Calculated properties

Within PBE+D3(BJ), Ge substituting for In in InSbTe3 (space group P-1) (1 in 6) is found to have a unit-cell edge length a of 4.225 Å, a unit-cell edge length b of 7.353 Å, a c-axis lattice parameter of 10.11 Å, an average bond length at the dopant site (6 nearest neighbors) of 3.003 Å and a change in average atomic volume of -0.772 %.
Neutral antisite Si on the Sn sublattice in tin silicide SnSi5 (space group I-4m2, no. 119) (calculated in a cell of 30 atoms) was studied in PW91, where its calculated largest spacing between adjacent energy levels near the Fermi level equals 0.429 eV and its calculated E_LUMO − E_HOMO equals 0.429 eV.
The (010) surface of Sb4S3Te3 (space group C2/m) (6.1 Å film) was studied in DFT (LDA), where its γ_surf equals 0.5 J/m2.
The (100) surface plane of ordered Cd0.8Hg0.2S (space group I-4m2, no. 119) (thickness t = 8.4 Å) was studied in DFT-PBE, where its calculated smallest direct gap equals 1.360 eV.
Within DFT-r2SCAN, N replacing O (site 6 of 8) in tungsten titanium molybdenum oxide W2TiMoO8 (space group Cm, no. 8) (with 4.17% nitrogen) is found to have an electronic DOS in a window of about ±0.4 eV centered on the Fermi energy of 0.229 states/eV per atom.
An atomically thin sheet of ordered Zr0.5Ti0.5Se2 (space group P2/m, no. 10) (1L) was studied in PBE+D3(BJ), where its WF equals 5.3 eV.
Fe replacing Hf in HfBaO2S (space group P4mm, no. 99) (on 1 of 8 sublattice sites) was studied in DFT-r2SCAN, where its energy of substitution equals 7.6 eV.
The (11-20) surface plane of Mg2PBr (space group R3m, no. 160) (thickness t = 12.7 Å) was studied in PBE+D3, where its ionization energy equals 5.4 eV.
Within DFT (LDA), a neutral S vacancy defect (site 1 of 6) in ferroelectric SnPS3 (calculated in a cell of 40 atoms) is found to have a calculated largest spacing between adjacent energy levels near the Fermi level of 1.905 eV and a calculated E_LUMO − E_HOMO of 1.905 eV.
The (001) surface plane of titanium mononitride (thickness t = 17.0 Å) was studied in PET-MAD-S 1.6 (machine-learned potential), where its γ_surf equals 1.3 J/m2.
Within DFT-PBEsol, Ga substituting for Sn (site 2 of 2) in SnSi2Ge3 (space group P1) (1 in 4) is found to have a unit-cell edge length a of 3.971 Å, a unit-cell edge length b of 7.057 Å, a c-axis lattice parameter of 10.69 Å, an average bond length at the dopant site (4 nearest neighbors) of 2.436 Å and a change in average atomic volume of -2.115 %.
The (110) surface plane of SnCs2Br2I4 (space group Imm2, no. 44) (thickness t = 20.6 Å) was studied in HSE06@PBE, where its EA equals 5.0 eV.
A neutral Zn interstitial in ordered ZnS0.5Se0.5 (space group P-4m2, no. 115) (pure-element reservoirs, 32-atom supercell) was studied in PET-OMat-S (machine-learned potential), where its formation enthalpy equals 3.0 eV.
A neutral C vacancy (next to 1 Si) in GeSi2C2Sn (space group P3m1) (24-atom cell) was studied in DFT-PBEsol, where its electronic DOS in a window of about ±0.4 eV centered on the Fermi energy equals 0.243 states/eV per atom.
The (110) surface of NiAu (space group P4/mmm) (4.2 Å film) was studied in DFT-PBE, where its WF equals 5.2 eV.
Within DFT-r2SCAN, ordered GaTe0.375Se0.375S0.25 (space group Pm, no. 6) is found to have an average electron effective mass of 0.19 m_0.